DFT results

According to r2SCAN meta-GGA, PrFe3CoSi4 (I4/mmm) has a bulk modulus B of 168 GPa.